DFT results

[PBEsol] Si2Ti (space group Fddd, No. 70), randomly distributed Pd_Ti substitutional defects, 2.9 per 100 lattice sites, or 9% of the Ti sites: typical nearest-neighbor distance d(Pd–Pd) = 4.48 Å, typical dNN(Pd→Ti) = 3.16 Å, typical dNN(Pd→Si) = 2.54 Å, typical nearest-neighbor distance d(Ti–Ti) = 3.16 Å, typical dNN(Ti→Si) = 2.53 Å, typical nearest-neighbor distance d(Si–Si) = 2.50 Å